single interstitial Ag atom in a-Na2Si2O5, q = +2 e, Fermi level in mid-gap, arithmetic mean over the global-minimum sites of the cells
functional: PBEsol on r²SCAN geometries
remark: not checked against measurements; a learned potential made the glass
solution energy (against bulk Ag): 3.84 eV
solution energy (against a free Ag atom): 0.75 eV

MoP (space group P-6m2), Mo-site Co, chemical potentials bounded by the elemental phases or spontaneous vacancy formation, competing compounds not considered
functional: PBEsol on r²SCAN geometries
remark: not checked against measurements
solution energy (Mo-rich, Co from bulk Co): 1.53 eV
solution energy (P-rich, Co from bulk Co): 0.01 eV

P-doped silica glass (PSG, atomic P/Si = 1/8, Si32P4O74 supercell), one CH4 molecule, lowest-energy site in one cell, centered 2.77 Å from the nearest atom of the pristine glass, shortest contact H–O 2.48 Å
functional: PBE0-D3(BJ) on r²SCAN+rVV10 geometries
remark: not checked against measurements; the glass is a bond-switching model
solution energy (from the free gas, negative if bound): -0.10 eV

RuAl (space group Pm-3m), Ru-site Si
functional: RPBE on r²SCAN geometries
remark: not checked against measurements
solution energy (against bulk Si and bulk Ru): 0.73 eV

an extra Zn atom in amorphous In2O3, charge +2, Fermi level at mid-gap, mean over cells' lowest sites
functional: r²SCAN+rVV10 on r²SCAN geometries
remark: not checked against measurements; a learned potential made the glass
solution energy (against bulk Zn): -3.04 eV
solution energy (against a free Zn atom): -4.72 eV

low-density a-SiO2, one CH4 molecule, lowest-energy site in one cell, centered 3.25 Å from the nearest atom of the pristine glass, shortest contact H–O 2.67 Å
functional: r²SCAN on r²SCAN+rVV10 geometries
remark: not checked against measurements; the glass is a bond-switching model
solution energy (from the free gas, negative if bound): -0.09 eV

RuSi (space group Pm-3m), oxygen trapped by the ruthenium vacancy, O adjacent to 2 Si and 1 Ru, including the cost of creating the vacancy, H2O as O source with H2 as by-product, elemental reservoir for the removed Ru
functional: PBEsol on rescaled r²SCAN geometries
remark: not checked against measurements
solution energy (without zero-point energy): 3.73 eV
solution energy (with zero-point energy from r2SCAN): 3.52 eV

single interstitial Al atom in a-MgAl2O4, q = 0, ensemble mean over amorphous models, lowest-energy site in each
functional: DD-PBE0 on r²SCAN geometries
remark: not checked against measurements; a learned potential made the glass; an electronic state is unsure
solution energy (against a free Al atom): -0.60 eV

Ti5Si3 (space group P63/mcm), interstitial Na
functional: optB86b-vdW on r²SCAN geometries
remark: not checked against measurements
solution energy (against bulk Na): 3.51 eV

amorphous SiBCN with 8% H (modelled as Si28B24N54C8H10), one CO molecule, at one cell's lowest site, centred 2.75 Å from the nearest atom of the undisturbed glass, closest contact C to Si 2.05 Å
functional: r²SCAN+rVV10
remark: not checked against measurements; the glass is a bond-switching model; bonds of the glass change; for the intact gas, which may also react with the glass; counted from a lower form of the glass
solution energy (from the free gas, negative if bound): -0.68 eV
zero-point correction to the solution energy: 0.07 eV

hydrogenated a-C containing 36 atom % H (C96H54 supercell), one He atom, lowest-energy site in one cell, centered 2.92 Å from the nearest atom of the pristine glass, shortest contact He–H 2.92 Å
functional: r²SCAN+rVV10
remark: not checked against measurements; the glass is a bond-switching model
solution energy (from the free gas, negative if bound): -0.05 eV
zero-point correction to the solution energy: 0.01 eV

NbN (space group P-6m2), Si on N's site, rich limits set by the pure elements or spontaneous vacancies, ignoring other compounds
functional: r²SCAN
remark: not checked against measurements
solution energy (Nb-rich, Si from bulk Si): 3.22 eV
solution energy (N-rich, Si from bulk Si): 5.88 eV

RhSi (space group Pnma), boron trapped by the rhodium vacancy, B adjacent to 3 Si and 2 Rh, including the cost of creating the vacancy, B2H6 as B source with H2 as by-product, elemental reservoir for the removed Rh
functional: PBEsol on rescaled r²SCAN geometries
remark: not checked against measurements
solution energy (without zero-point energy): 3.79 eV
solution energy (with zero-point energy from r2SCAN): 3.45 eV

low-k organosilicate glass (SiCOH) with a 1:3 CH3:Si ratio (Si30C10O55H30 supercell), one Kr atom, lowest-energy site in one cell, centered 2.62 Å from the nearest atom of the pristine glass, shortest contact Kr–H 2.92 Å
functional: r²SCAN on r²SCAN+rVV10 geometries
remark: not checked against measurements; the glass is a bond-switching model
solution energy (from the free gas, negative if bound): -0.04 eV

NiAl (space group Pm-3m), Al-site Mg
functional: optB86b-vdW on r²SCAN geometries
remark: not checked against measurements
solution energy (against bulk Mg and bulk Al): 0.90 eV

amorphous SiCN:H dielectric whose H atomic fraction is 21% (represented by Si46N32C26H28), one CO2 molecule, lowest-energy site in one cell, centered 2.38 Å from the nearest atom of the pristine glass, shortest contact O–H 2.24 Å
functional: r²SCAN+rVV10
remark: not checked against measurements; the glass is a bond-switching model; for the intact gas, which may also react with the glass
solution energy (from the free gas, negative if bound): -0.44 eV
zero-point correction to the solution energy: 0.03 eV

W (space group Pm-3n), F–vacancy complex, the lowest of the inequivalent W sites, F next to 3 W, including the vacancy's formation, F taken from F2 gas
functional: r²SCAN+rVV10 on rescaled r²SCAN geometries
remark: not checked against measurements
solution energy (without zero-point energy): 2.45 eV
solution energy (with zero-point energy from r2SCAN): 2.48 eV

TiAl (space group P4/mmm), hydrogen trapped by the aluminum vacancy, H coordinated by 4 Ti, vacancy formation energy included, H referenced to H2 gas and removed Al to elemental Al
functional: r²SCAN
remark: not checked against measurements; run without spin, though r2SCAN would give the crystal moments
solution energy (without zero-point energy): 2.27 eV
solution energy (with zero-point energy): 2.31 eV

CuAl2 (space group I4/mcm), Cu-site Cr, chemical potentials bounded by the elemental phases or spontaneous vacancy formation, competing compounds not considered
functional: optB86b-vdW on r²SCAN geometries
remark: not checked against measurements
solution energy (Cu-rich, Cr from bulk Cr): 1.03 eV
solution energy (Al-rich, Cr from bulk Cr): 0.55 eV

Ti2N (space group P42/mnm), interstitial H atom, energetically preferred site, H with 4 neighboring Ti, referenced to H2 gas
functional: r²SCAN
remark: not checked against measurements
solution energy (without zero-point energy): -0.47 eV
solution energy (with zero-point energy): -0.41 eV

single Ge atom inserted into an amorphous SiCN:H network with 39 at.% H, q = +2 e, Fermi level in mid-gap, arithmetic mean over the global-minimum sites of the cells
functional: r²SCAN+rVV10 on r²SCAN geometries
remark: not checked against measurements; the glass is a bond-switching model
solution energy (against bulk Ge): 3.73 eV
solution energy (against a free Ge atom): -0.33 eV

HfN (space group Fm-3m), N-site Al, chemical potentials bounded by the elemental phases or spontaneous vacancy formation, competing compounds not considered
functional: r²SCAN
remark: not checked against measurements
solution energy (Hf-rich, Al from bulk Al): 5.17 eV
solution energy (N-rich, Al from bulk Al): 6.06 eV

MoSi2 (space group I4/mmm), Si-site W
functional: optB86b-vdW on r²SCAN geometries
remark: not checked against measurements; may not be converged with the cell's size
solution energy (against bulk W and bulk Si): 3.50 eV

amorphous silicon oxycarbide with 9% C and no H (modelled as Si42C10O64), one Kr atom, at one cell's lowest site, centred 3.46 Å from the nearest atom of the undisturbed glass, closest contacts Kr to O 3.47 Å and Kr to O 3.49 Å
functional: r²SCAN on r²SCAN+rVV10 geometries
remark: not checked against measurements; the glass is a bond-switching model
solution energy (from the free gas, negative if bound): -0.10 eV

organosilica glass (SiCOH) with Si:CH3 = 3:2 (model composition Si27C18O45H54), one NO molecule, lowest-energy site in one cell, centered 2.84 Å from the nearest atom of the pristine glass, shortest contact N–H 2.65 Å
functional: r²SCAN+rVV10
remark: not checked against measurements; the glass is a bond-switching model; the search can miss sites where the gas takes an electron or reacts
solution energy (from the free gas, negative if bound): -0.33 eV
zero-point correction to the solution energy: 0.02 eV

TiSi2 (space group Fddd), Ti-site Ge, chemical potentials bounded by the elemental phases or spontaneous vacancy formation, competing compounds not considered
functional: PBEsol on r²SCAN geometries
remark: not checked against measurements
solution energy (Ti-rich, Ge from bulk Ge): 4.55 eV
solution energy (Si-rich, Ge from bulk Ge): 2.54 eV

TiAlN2 (space group I41/amd), Ti-site Zn, ordered alloy
functional: PBEsol on r²SCAN geometries
remark: not checked against measurements
solution energy (against bulk Zn and bulk Ti): 3.62 eV

one Cu interstitial in FSG (SiOF) with 7% F, q = +2 e, Fermi level in mid-gap, arithmetic mean over the global-minimum sites of the cells
functional: r²SCAN+rVV10 on r²SCAN geometries
remark: not checked against measurements; the glass is a bond-switching model
solution energy (against bulk Cu): 5.09 eV
solution energy (against a free Cu atom): 0.96 eV

TaN (space group P-6m2), Cu on Ta's site, rich limits set by the pure elements or spontaneous vacancies, ignoring other compounds
functional: r²SCAN
remark: not checked against measurements
solution energy (Ta-rich, Cu from bulk Cu): 4.19 eV
solution energy (N-rich, Cu from bulk Cu): 1.54 eV

a-ZrSiO4, one He atom, lowest-energy site in one cell, centered 2.78 Å from the nearest atom of the pristine glass, shortest contact He–O 2.79 Å
functional: PBE0-D3(BJ) on r²SCAN+rVV10 geometries
remark: not checked against measurements; a learned potential made the glass
solution energy (from the free gas, negative if bound): -0.04 eV

Ru2Al3 (space group I4/mmm), interstitial N atom, energetically preferred site, N with 2 Al and 4 Ru neighbors, NH3 as the N source, H2 released
functional: PBEsol on rescaled r²SCAN geometries
remark: not checked against measurements
solution energy (without zero-point energy): 1.47 eV
solution energy (with zero-point energy from r2SCAN): 1.07 eV

Ta2AlC (space group P63/mmc), Co on C's site
functional: PBEsol on r²SCAN geometries
remark: not checked against measurements
solution energy (against bulk Co and diamond): 4.75 eV